1. Ca3LaGdTh3Br24 [Pm]: r2SCAN+rVV10 mass per unit volume 5.34 g/cm^3, formation energy with respect to competing phases 32 meV per atom, cohesive energy per atom 4.25 eV/atom
2. Na3MgP2O6N [P21], no spin: r2SCAN+rVV10 mass per unit volume 2.84 g/cm^3, cohesive energy per atom 4.96 eV/atom
3. Ca$_2$FeTaO$_6$ [P2$_1$/c, No. 14]: r2SCAN+U mass per unit volume 5.86 g/cm^3, formation energy with respect to competing phases -22 meV per atom
4. Y$_2$GaTe [Cmcm, No. 63]: r2SCAN+rVV10 mass per unit volume 5.94 g/cm^3, formation energy with respect to competing phases 3 meV per atom, cohesive energy per atom 4.76 eV/atom, total density of states (TDOS) at E$_F$ 0.59 per eV per atom
5. Ba$_4$Tb$_8$Rh$_{14}$Ir$_9$ [P2/m, No. 10]: r2SCAN meta-GGA mass per unit volume 12.38 g/cm^3, formation energy with respect to competing phases 36 meV per atom, total density of states (TDOS) at E$_F$ 0.64 per eV per atom
6. In3AlN4 [Pmn21]: r2SCAN meta-GGA mass per unit volume 6.30 g/cm^3, formation energy with respect to competing phases 16 meV per atom, cohesive energy per atom 4.21 eV/atom
7. Lu$_3$ScCr$_6$O$_{24}$ [C2, No. 5]: r2SCAN meta-GGA mass per unit volume 4.72 g/cm^3, formation energy with respect to competing phases 20 meV per atom, cohesive energy per atom 5.54 eV/atom
8. Ta$_3$Zn$_2$N$_2$ [P6$_3$/mmc, No. 194]: r2SCAN meta-GGA mass per unit volume 12.76 g/cm^3, cohesive energy per atom 5.83 eV/atom, total density of states (TDOS) at E$_F$ 0.479 per eV per atom
9. Er$_8$BeAl$_7$O$_{24}$ [P1, No. 1]: r2SCAN0 mass per unit volume 8.07 g/cm^3, formation energy with respect to competing phases 64 meV per atom
10. Zr3CCl8 [Fmmm]: r2SCAN meta-GGA mass per unit volume 2.12 g/cm^3, formation energy with respect to competing phases 205 meV per atom, cohesive energy per atom 4.70 eV/atom
11. Th$_4$Ir$_3$ [I$\bar{4}$3d, No. 220]: r2SCAN meta-GGA mass per unit volume 14.14 g/cm^3, cohesive energy per atom 7.35 eV/atom, total density of states (TDOS) at E$_F$ 1.08 per eV per atom
12. MgCrO$_4$ [P$\bar{1}$, No. 2]: r2SCAN meta-GGA mass per unit volume 2.80 g/cm^3, cohesive energy per atom 5.00 eV/atom